HfZnN2 [Pna2_1] was studied in DFT-r2SCAN, where its ΔE_f equals -1.12 eV/atom. Within r²SCAN+D4, Te2O2F8 [P-1] is found to have a volume of 14.1 Å³ per atom. MnBe2O3 [Cc] was studied in DFT-r2SCAN, where its crystal density equals 3.95 g/cm^3, its energy relative to competing phases equals 105 meV/atom and its crystal binding energy relative to isolated atoms equals 5.74 eV/atom. RbFeC2O6 [P-42_1m] was studied in DFT-r2SCAN, where its crystal density equals 2.87 g/cm^3, its energy relative to competing phases equals 53 meV/atom and its crystal binding energy relative to isolated atoms equals 5.37 eV/atom. MnRb3H5 [I4/mcm] was studied in DFT-r2SCAN, where its ΔE_f equals -0.24 eV/atom. Mg2CaTeO6 [R3] was studied in DFT-r2SCAN, where its net magnetization equals 0.00 μB/atom. Within HSEsol, Ga2MgSe4 [I-4] is found to have a volume of 24.9 Å³ per atom. PtNaCsSb2 [Cmcm] was studied in r²SCAN+rVV10, where its crystal density equals 6.32 g/cm^3, its energy relative to competing phases equals 32 meV/atom and its crystal binding energy relative to isolated atoms equals 3.27 eV/atom.